Calculated properties

compound	system	functional	remark	result
a free-standing (010) film of 5 cation layers cut from polar orthorhombic (Pca21) Hf0.5Zr0.5O2	polar axis c, Hf and Zr in alternate planes, bare	r2SCAN+rVV10	the same calculation in HSE06 missed its lab check; the k-mesh can miss a band edge	ionisation energy I from bulk E_v at the face with higher E_vac 8.06 eV; ionisation energy from the bulk band edge (face with the lower vacuum level) 7.75 eV
cubic-derived (Fm-3m) HfO2 (111) film with 8 layers of metal ions and vacuum on both sides	clean surface, symmetry-constrained	r2SCAN+rVV10	the same calculation in HSE06 missed its lab check; keeps its phase only while its symmetry is held; the k-mesh can miss a band edge	mean bulk-based ionization potential (IP) of the top and bottom surfaces 7.20 eV
a free-standing (001) film of 6 cation layers cut from monoclinic (P21/c) ZrO2	with 2 HCl taken up on each face per 27 Å² cell	r2SCAN+rVV10	not checked against measurements; sensitive to the arrangement of H; the k-mesh can miss a band edge	average ionization potential of the two surfaces 8.16 eV; EA (average of both surfaces) 4.72 eV; computed band-gap energy (counting any surface states) 3.44 eV
a free-standing (100) film of 8 cation layers cut from rutile (P42/mnm) SnO2	bare	r2SCAN+rVV10	the same calculation in HSE06 missed its lab check; the k-mesh can miss a band edge	mean bulk-based ionization potential (IP) of the top and bottom surfaces 8.38 eV
free-standing α-Al2O3 in the corundum structure (R-3c, (01-12) slab, thickness = 8 cation layers)	indexing cell 4.8 Å × 4.8 Å × 13.0 Å, O-to-NH substitution density of 1 per 24 Å² per side	one-shot HSE06 on r2SCAN+rVV10 orbitals and geometries	not checked against measurements; sensitive to the arrangement of H; the k-mesh can miss a band edge	average ionization potential of the two surfaces 6.53 eV; EA (average of both surfaces) 1.44 eV; computed band-gap energy (counting any surface states) 5.09 eV